Computed values

[ωB97M-V/SMD//B3LYP-D4] the aqueous cleavage of the Si-C bond of Si(OH)3-CH3 (a cluster model of a low-k organosilicate) by acid hydrolysis with H3O⁺, 3 further explicit waters, etchant at 1 mol/L, dissociative path (remark: this method missed its lab check; probably too high, as the hydronium must stay beside the bond): Gibbs energy of the reactant complex relative to the separated reactants (25 °C) = 27.6 kJ/mol, Gibbs energy of the first transition state relative to the separated reactants (Si-C breaks and H transfer, 25 °C) = 177.1 kJ/mol, Gibbs energy of the intermediate relative to the separated reactants (with the bond broken and nothing in its place, 25 °C) = 134.0 kJ/mol, Gibbs energy of the product complex relative to the separated reactants (25 °C) = -45.5 kJ/mol